First-principles data

ordered Mg0.5Cd0.25Zn0.25Se0.75S0.25 (space group Cm, No. 8)
functional: HISS
remark: doubtful: it includes the strain energy of another functional's geometry
energy of mixing ΔE_mix (reference states: Mg2CdZnSe4 and Mg2CdZnS4, both in space group Cm): -7.218 meV/atom

Mg2CdZnSeS3 (space group Cm)
functional: vdW-DF3-opt1
energy of mixing ΔE_mix (reference states: Mg2CdZnSe4 and Mg2CdZnS4, both in space group Cm): 2.718 meV/atom

ordered Mg0.5Cd0.25Zn0.25Se0.5S0.5 (space group Cm, No. 8)
functional: PBEsol+D3(BJ)
remark: doubtful: it includes the strain energy of another functional's geometry
energy of mixing ΔE_mix (reference states: Mg2CdZnSe4 and Mg2CdZnS4, both in space group Cm): 2.050 meV/atom